Computed values

Crystal, Symmetry, Case, Theory, Remark, Result
RbCu2VS4, Ama2, "Ba replacing Rb, in the growth regime where the defect forms most readily", r2SCAN with HSE06 band edges, further charges may be stable, formation energy for EF in the middle of the band gap 0.06 eV
C14H12F2MgO6, P2_1/c, -, r2SCAN+rVV10, -, computed bandgap in the monolayer limit 3.95 eV
anti-Ruddlesden-Popper Ca4P2O, -, "(101) face, CaO-terminated, with Ca beneath, from the bulk band edges", r²SCAN, -, CBM depth below vacuum 1.00 eV
MnAl3, I4/mmm, "(101) face, terminated by half a layer of Al, with Al and Mn beneath", r²SCAN, -, direction-averaged surface stress (tensile positive) 2.2 N/m
θ-Al2O3, C2/m, F replacing O next to Mg replacing Al, HSE06, shallow levels aren't counted, upper limit of the stable charge-state range 1 e; most negative stable charge state -2 e
NaCrF6, Pnma, "(001) face, F-terminated, with 2 F and Cr beneath, from the bulk band edges", r2SCAN+U, -, VBM depth below vacuum 9.24 eV
Y3Mn2Sb3O14, R-3m, "(10-14) face, terminated by half a layer of O, with 2 O and YMn2Sb beneath, from the bulk band edges", HSE06, -, VBM depth below vacuum 5.56 eV
Ge, -, "Mn(i) migration, 2+ charge state, unpaired electrons: 5", HSE06, -, migration barrier in all three dimensions 0.60 eV
YCu4Al8, I4/mmm, "(110) surface, ending in 2 Al over 2 Al and 2 Cu", r²SCAN, -, WF 4.43 eV
Ba3Cr2WO9, P6_3/mmc, "(11-20) face, terminated by 2 O, with O beneath, from the bulk band edges", HSE06, -, CBM depth below vacuum 2.89 eV
GeSiSe3, C2/m, "N replacing Se, 4i, frac. coords. 0.15 0 0.59, growth conditions minimizing the defect's E_form", r2SCAN+rVV10 with HSE06 band edges, -, "defect formation energy ΔHD,q (q = 0, EF = EV) 2.58 eV; defect formation energy ΔHD,q (q = -1, EF = EV) 2.69 eV"
zinc-blende GaAs, F-43m, Ga on As's site next to Ga on As's site, HSE06, -, total magnetic moment in charge state +2 0 μB; total magnetic moment in charge state -1 1 μB; total magnetic moment in charge state -2 0 μB